{"compound": "(111)-oriented CoSi2 with a bare surface ending in the atomic planes Si, Co, Si", "system": "surface Co atom (bonded to 7 Si, and to Sn of the adsorbate; 0.4 Å below the adsorbate-free surface's top heavy atom) beside reacted Sn(NMe2)4 (split into C6H18N3Sn (on Co and Si) and C2H6N (on Si)), adsorbate coverage of 0.91 per nm²", "method": "r2SCAN ΔSCF on r2SCAN+rVV10 geometries", "remark": "its lab check passed, but had no case like this; other products may be lower", "ΔBE(Co 2p3/2) vs. the substrate peak [eV]": -0.21, "initial-state contribution to the Co 2p3/2 core-level shift relative to the substrate peak [eV]": -0.06, "final-state (screening) contribution to the Co 2p3/2 binding energy shift from the substrate line [eV]": -0.15}
{"compound": "clean (0001) surface of cobalt", "system": "surface Co atom (bonded to H and 9 Co; level with the adsorbate-free surface's top heavy atom; one of 4 alike) beside reacted SiH3(NiPr2) (split into C6H15NSi (on Co) and 2 × H (on Co)), adsorbate coverage of 1.19 per nm²", "method": "PBEsol ΔSCF on r2SCAN+rVV10 geometries", "remark": "its lab check passed, but had no case like this; other products may be lower; about the mean of a spin-split line", "ΔBE(Co 2p3/2) vs. the substrate peak [eV]": -0.12}